First-principles data

C16H21NO2 (No. 4) / r2SCAN+rVV10 / occupation n_2p per N atom: 3.5 / centre of gravity of the occupied N 2p states with respect to the top of the valence band: -4.63 eV
BiGa4 (No. 74) / r2SCAN / interband ε2 at 0.5 eV: 156 / interband ε2 at 0.75 eV: 127 / interband ε2 at 1 eV: 96 / interband ε2 at 1.25 eV: 78 / interband ε2 at 1.5 eV: 70 / interband ε2 at 2 eV: 35
Ba2Cu4Se6U (No. 14) / r2SCAN / average Ba Bader charge: 1.47 e / average Cu Bader charge: 0.33 e / average U Bader charge: 1.89 e / average Se Bader charge: -1.03 e
FeNiPd4 (No. 65) / r2SCAN / reflectance at 450 nm: 65 % / reflectance at 550 nm: 70 % / reflectance at 633 nm: 70 % / reflectance at 650 nm: 70 %
SrY2In2 (P4/mbm) / r2SCAN / occupation n_4d per Y atom: 2.1 / occupied Y 4d band centre relative to EF: -1.63 eV / occupation n_5s per In atom: 1.3 / occupied In 5s band centre relative to EF: -5.61 eV / occupation n_5p per In atom: 2.6 / occupied In 5p band centre relative to EF: -1.73 eV
CuGdOTe (No. 129) / r2SCAN / electric field gradient Vzz at Gd: 16.4 ×10²¹ V/m² / (Vxx − Vyy)/Vzz at the Gd site: 0.00 / Gd NQCC (absolute value): 503 MHz / highest ν_NQR(Gd): 251 MHz / electric field gradient Vzz at Cu: -0.64 ×10²¹ V/m² / (Vxx − Vyy)/Vzz at the Cu site: 0.00
Ra2Ag3CuSn2S8 (P1) / r2SCAN+rVV10 / occupation n_5p per Sn atom: 2.0 / occupation n_3p per S atom: 4.9 / centre of gravity of the occupied S 3p states with respect to the top of the valence band: -3.37 eV
iron(II) metasilicate (No. 61) / r2SCAN+U / largest on-site spin moment (sphere-integrated): 3.48 μB / relative energy of the lowest-lying non-altermagnetic spin structure (lowest altermagnet taken as zero): -0.7 meV per magnetic atom
KMnO6Os (No. 149) / r2SCAN / Mn NQCC (absolute value): 4.06 MHz / highest ν_NQR(Mn): 1.08 MHz / electric field gradient Vzz at O: -4.40 ×10²¹ V/m² / (Vxx − Vyy)/Vzz at the O site: 0.82 / O NQCC (absolute value): 2.72 MHz / highest ν_NQR(O): 0.741 MHz
BaO6ReSc (No. 149) / r2SCAN shifted to the HSE06 gap / direct-transition absorption onset at α = 1 × 10⁴ cm⁻¹: 3.93 eV / calculated absorption onset relative to the band gap: 0.32 eV / direct-transition absorption onset at α = 10 × 10⁴ cm⁻¹: 4.24 eV / absorption coefficient at 589 nm from direct transitions: 0.00 per μm / ideal solar cell efficiency for a 0.5 μm thick absorber with direct absorption only: 0.2 %
IrLaSb (No. 109) / r2SCAN+rVV10 / density of states at the Fermi level with spin-orbit coupling: 0.44 per eV per atom
RuSc3Te2Y3 (No. 189) / r2SCAN / electric field gradient Vzz at Y: -6.20 ×10²¹ V/m² / (Vxx − Vyy)/Vzz at the Y site: 0.70 / electric field gradient Vzz at Sc: -2.34 ×10²¹ V/m² / (Vxx − Vyy)/Vzz at the Sc site: 0.61 / Sc NQCC (absolute value): 12.4 MHz / highest ν_NQR(Sc): 2.56 MHz